Task: estimate the PBE0-D3(BJ) on r2SCAN+rVV10 geometries result for the reaction Al-N + H2O → Al-OH + H-N of one molecule with one Al-N bond in glassy Al3O3N (at one 1.82 Å bond picked as typical, with the attacked Al bonded to 2 O and 2 N, and the leaving N to 4 Al at angles of 106°, 115° and 127° to the bond) (remark: not checked against measurements; a learned potential made the glass; other bonds change too; the search is unsure in glasses with a metal).
Answer: reactant complex energy with respect to the isolated molecule and the empty glass 0.32 eV

Q: What does HSE06 on r2SCAN geometries give for an O atom (bonded to 3 Ga; 3.83 Å from the defect) at an O vacancy (charge +2; the missing O was bonded to 4 Ga; nearest metals Ga at 2.1 Å, Ga at 2.2 Å, Ga at 2.3 Å, Ga at 2.4 Å and Ga at 3.3 Å) in non-crystalline Ga2O3 (remark: such values missed their lab check; a learned potential made the glass)?
A: The ¹⁷O quadrupole coupling constant (C_Q) is 5.70 MHz.

Task: estimate the ωB97X-D3(BJ) result for gaseous Ir(OAc)3⁺ (doublet, cation of: tris(acetato)iridium).
Answer: zero-point energy EZP 4.284 eV

Task: estimate the RPBE//r2SCAN+rVV10 result for the reaction F* + BF2* → BF3 (ligand's removal by a reducing agent's fragment; following BF3 → BF2* + F*; the grafted B is bonded to two Rh of the surface) on clean rhodium (111) surface (0.99 nm² cell) (remark: not checked against measurements; its electronic state is in doubt; r2SCAN+rVV10's magnetism here may be an artefact).
Answer: forward activation energy 0.01 eV, reverse activation energy from the adsorbed products 1.31 eV and overall barrier height, largest energy difference between any state and a later, higher one, counting desorption 0.01 eV

Q: What does HSE06 on r2SCAN geometries give for an O atom (neighbours Zn at 1.95 Å (which has 4 O), Zn at 1.99 Å (4 O), Zn at 2.06 Å (4 O), In at 2.22 Å (4 O); 2.88 Å from the defect) at an O vacancy holding one H (charge 0; as H on metal; the missing O was bonded to 1 In and 3 Zn; nearest metals In at 1.9 Å, Zn at 1.9 Å, In at 2.4 Å, In at 2.6 Å and Zn at 3.2 Å) in a-InZnO (In:Zn = 1:2) (remark: not checked against measurements; a learned potential made the glass; it may ionize in a larger cell; this form is never the stable one in HSE06)?
A: The one-third of the trace of the ¹⁷O hyperfine tensor is -50.8 MHz, the ¹⁷O HFC tensor principal value of least magnitude is -41.3 MHz, the ¹⁷O hyperfine tensor eigenvalue of second-largest magnitude is -41.3 MHz and the principal ¹⁷O hyperfine coupling constant of largest magnitude is -69.8 MHz.

Q: What does DD-RSH-CAM give for interstitial B in zinc-blende AlP (F-43m) (remark: a lower state may be missing; this method missed its lab check)?
A: The max. stable charge state q is 3 e and the minimum stable charge q_min is -1 e.

Q: What does HSE06 hybrid DFT give for free-standing monolayer 1T-ZrSe2?
A: The calculated band gap energy is 1.21 eV.

Q: What does HSE06-D3(BJ)//r2SCAN+rVV10 give for the etch step CH2F2(g) → CH2F (on 1 Ge) + F (on 1 Ge) (CH2F2 breaking its C-F bond) on pristine Ge(100) in the p(2×2) asymmetric-dimer structure (1.28 nm² cell) (remark: not checked against measurements)?
A: The energy change on adsorption of the intact reactant (negative if bound) is -0.28 eV and the E(product) − E(separated reactants) is -1.50 eV.